Computed values

[RPBE//rev-vdW-DF2] N₂H₄* → NH₂NH* + H* step on Mo(110) with a PhCH3 precoverage of 1.1 nm⁻², in-plane cell area 1.75 nm² (remark: any barrier to entering the layer is left out): energy of the activated complex relative to the reactant in the gas phase = -0.11 eV
[optB88-vdW//rev-vdW-DF2] reaction Ir(EtCp)(CO)2* → Ir(EtCp)(CO)* + CO* on Ir(111) precovered with 1.9 (EtCp) per nm², in-plane cell area 1.61 nm² (remark: the same calculation in rev-vdW-DF2 missed its lab check on clean surfaces' barriers): energy of the activated complex relative to the reactant in the gas phase = -2.67 eV
[optB88-vdW//rev-vdW-DF2] the reaction Rh(EtCp)(cod)* → Rh(cod)* + (EtCp)* on Rh(211) precovered with 11.2 H per nm², 1.78 nm² cell, cod: 1,5-cyclooctadiene (remark: the same calculation in rev-vdW-DF2 missed its lab check on clean surfaces' barriers): energy of the activated complex relative to the reactant in the gas phase = -2.03 eV
[optB88-vdW//rev-vdW-DF2] (CH₃)₂NNH₂* → N(CH₃)₂* + NH₂* on C₂H₅-precovered Ru(0001) (4.9 C₂H₅/nm²), in-plane cell area 1.02 nm² (remark: the same calculation in rev-vdW-DF2 missed its lab check on clean surfaces' barriers; the layer has a lower arrangement that the search missed; the barrier may be too high, as the path starts above the reactants' lowest state; the search may have missed a lower arrangement of the layer; any barrier to entering the layer is left out): energy of the activated complex relative to the reactant in the gas phase = -0.40 eV